the reaction SiH3N(CH3)2* → N(CH3)2* + SiH3* on Si-terminated NiSi2(111) precovered with 3.5 N(CH3)2 per nm², 1.15 nm² cell; harmonic transition-state theory on RPBE//rev-vdW-DF2 (remark: the layer rearranges into a higher form than its reference, and a lower one may exist; may be too fast, as any rise to the separated fragments isn't counted; the reactant is unbound in this method, so this means little); log10 k_fwd (s⁻¹) at 200 °C -18.6; log10 k_fwd (s⁻¹) at 300 °C -13.7; log10 k_fwd (s⁻¹) at 400 °C -10.3
amorphous In-Zn mixed oxide with a molar In-to-Zn ratio of 1:3, O atom (bonded to 4 Zn; 3.59 Å from the defect) at interstitial H (charge -1; as a hydroxyl; nearest metals Zn at 2.5 Å, Zn at 2.6 Å, Zn at 2.7 Å, Zn at 2.7 Å and In at 2.9 Å); r2SCAN meta-GGA (remark: not checked against measurements; a learned potential made the glass; it may ionize in a larger cell; metals trap two of the electrons, and in HSE06 such forms are almost never as stable as charge +1; includes a lasting rearrangement of the glass; without the cell's charged background, about 0.2 eV higher per unit of positive charge; with the core hole its sign may differ); initial-state O 1s core-level binding energy shift relative to the O average in the defect-free film 0.04 eV; initial-state O 1s core-level shift (CLS) from the same atom's binding energy in the pristine structure 0.02 eV
α-Al2O3 (R-3c, No. 167), C_{O}–Zn_{Al} pair, charge -1, spin 1, about C1 symmetry; DD-PBE0 on HSE06 geometries; sum of Al atomic spin populations 0.13 electrons; sum of C atomic spin populations 1.43 electrons; sum of O atomic spin populations 0.35 electrons; sum of Zn atomic spin populations 0.08 electrons
SiH3CH3* → SiH2CH3* + H* on Si-precovered Co/Si-terminated CoSi(100) (13.7 Si/nm²), 1.17 nm² cell; harmonic transition-state theory on optB88-vdW//rev-vdW-DF2 (remark: the same calculation in rev-vdW-DF2 missed its lab check on clean surfaces' barriers); log10 k_fwd (s⁻¹) at 200 °C 4.5; log10 k_fwd (s⁻¹) at 300 °C 5.7; log10 k_fwd (s⁻¹) at 400 °C 6.6; 300 °C reverse rate constant per site at unit coverages, log10(k/s⁻¹) -2.0; log₁₀ of the surface reaction probability per collision from the gas phase at 300 °C -5.5